Simulation summary

Formula; Symmetry; Functional; Remark; Result
lanthanum nickel ruthenium arsenide LaNiRuAs2; P4/nmm; r2SCAN; -; average interband contribution to Im(ε) in the 800–2500 nm range 25
ordered Mg0.5Cd0.5GeO3; C2/c; r2SCAN; -; electron effective mass 0.33 m_e
SmB3O6; C2/c; r2SCAN shifted to the HSE06 gap; 4f levels left out; "direct-transition absorption onset at α = 1 × 10⁴ cm⁻¹ 7.68 eV; calculated absorption edge offset above Eg 0.22 eV; direct-transition absorption onset at α = 10 × 10⁴ cm⁻¹ 8.30 eV; optical absorption coefficient for vertical transitions at a wavelength of 589 nm 0.00 per μm; ideal solar cell efficiency for a 0.5 μm thick absorber with direct absorption only 0.0 %"
In3Na3GeO8; R-3m; r2SCAN + spin-orbit coupling; -; "spin-orbit-induced spin splitting in the valence band 0.00 meV; k-linear spin-splitting coefficient of the valence band 0.00 eV Å; spin splitting ΔCB 0.00 meV; k-linear conduction-band spin-splitting coefficient 0.00 eV Å"
CoLiPO4; C2/c; r2SCAN+U; -; "electron density-of-states effective mass 21 m_e; 300 K effective density of conduction-band states NC 2.4e+21 cm^-3; separation between the lowest conduction band and the next one of the same spin 0.00 eV; hole effective mass mh* 4.2 m_e; hole DOS mass mdh 5.2 m_e; effective density of states for holes at T = 300 K 2.9e+20 cm^-3"
AgKSeCl6; P312; r2SCAN+rVV10 shifted to the HSE06 gap; -; "ordinary index no at 589 nm (E ⊥ c) 2.17; c-axis refractive index at 589 nm 2.06"
yttrium platinum copper germanide Y2Pt4CuGe3; P-4m2; r2SCAN; -; "ħω_p 4.28 eV; RMS Fermi velocity 5.19 ×10⁵ m/s; product of resistivity and mean free path 14.8 ×10⁻¹⁶ Ω m²; smallest principal plasma frequency 3.18 eV; maximum plasma frequency 4.74 eV; figure of merit ρλ along the optimal transport axis 11.7 ×10⁻¹⁶ Ω m²"
intermetallic Fe3Ir5; Cmmm; r2SCAN; -; "C44 183 GPa; C55 186 GPa; C66 182 GPa"
intermetallic Zr2GaAl2; Fdd2; r2SCAN; -; "interband ε2 at 0.5 eV 55; interband ε2 at 0.75 eV 25; interband ε2 at 1 eV 26; interband ε2 at 1.25 eV 25; interband ε2 at 1.5 eV 24; interband ε2 at 2 eV 20"
C14H12Cl3N5Os; C2/c; r2SCAN+rVV10; -; electron effective mass 2.80 m_e
BeSrAsH; P3m1; r2SCAN; -; "mean atoms-in-molecules (AIM) charge on Sr 1.44 e; mean atoms-in-molecules (AIM) charge on Be 1.54 e; mean atoms-in-molecules (AIM) charge on As -2.13 e; mean atoms-in-molecules (AIM) charge on H -0.86 e"
intermetallic MgGa2; Cmmm; r2SCAN; -; "CIE L* 95; colour parameter a* -1; CIE b* 1; C* (CIELAB color) 1"